Calculated properties

Task: estimate the DFT-LDA result for NbSn2S6 in P-3m1, no. 164 (external pressure of 4 GPa).
Answer: density of states within about 0.2 eV of the Fermi level 0.267 states/eV per atom

Task: estimate the GGA-PBEsol result for Mn2FePtNi4 in Pmm2, no. 25.
Answer: density of states within about 0.2 eV of the Fermi level 1.186 states/eV per atom, spin polarisation near the Fermi level 20.86 % and largest spin moment on one atom 3.118 μB

Task: estimate the GGA-PBE result for a nanosheet of ordered In0.375Ga0.625Se (biaxial strain ε_∥ = +1%).
Answer: hole mass (harmonic mean over directions) 2.329 m_e, energy relative to the unstrained cell 1.545 meV/atom and mean in-plane stress, positive in tension 0.699 N/m

Q: What does r²SCAN give for Ti2CGe MAX phase in P63/mmc, no. 194 (remark: doubtful)?
A: The density of states within about 0.2 eV of the Fermi level is 0.394 states/eV per atom.

Q: What does GGA-PBEsol give for In3P2As in Imm2 (remark: without LO-TO splitting)?
A: The top optical phonon is 322 cm⁻¹.

Task: estimate the SCAN result for NiHg in Pm-3m (remark: without LO-TO splitting).
Answer: top optical phonon 177 cm⁻¹

Task: estimate the GGA-PBEsol result for Ca3Cu2O4Cl2 in I4/mmm, no. 139 (under biaxial strain of +1% in the (001) plane, other dimensions fixed) (remark: doubtful).
Answer: density of states within about 0.4 eV of the Fermi level 0.155 states/eV per atom

Q: What does GGA-PBEsol give for CSiO4 in F-43m, no. 216 (remark: without LO-TO splitting)?
A: The top optical phonon is 1304 cm⁻¹.

Q: What does GGA-PBE give for ordered K0.5Li0.5HTe in Pm, no. 6 (ε_[001] = +1.6%, uniaxial)?
A: The volume is 29.2 Å³ per atom.

Q: What does GGA-PBEsol give for MnFePd3Ni3 in P-4m2, no. 115 (under biaxial strain of -0.8% in the (100) plane)?
A: The volume is 12.4 Å³ per atom.

Q: What does GFN1-xTB (tight binding) give for ordered Sn0.25Si0.75 in P3m1, no. 156 (remark: without LO-TO splitting)?
A: The top optical phonon is 449 cm⁻¹.

Task: estimate the MS2 result for Sr2CrMoO8 in I-4m2, no. 119 (remark: doubtful).
Answer: calculated band gap 3.05 eV

Q: What does SevenNet-l3i5+D3(BJ) (machine-learned potential) give for HO in P41212, no. 92?
A: The bulk modulus is 17 GPa.
When HO (P41212) is measured, the bulk modulus is 13.6 GPa (solid).

Q: What does HSE06@PBE give for ordered ZnS0.5Se0.25Te0.25 in Pmm2, no. 25 (under biaxial strain of -2% in the (010) plane)?
A: The calculated band gap is 2.07 eV.

Q: What does LDA (VWN) give for CdCl2-type nickel(II) chloride in R-3m, no. 166 (under biaxial strain of +2% in the (0001) plane)?
A: The net moment is 0.67 μB per atom.

Task: estimate the r²SCAN result for ordered Sc0.75Ga0.25N in P4/mmm, no. 123.
Answer: bulk modulus 210 GPa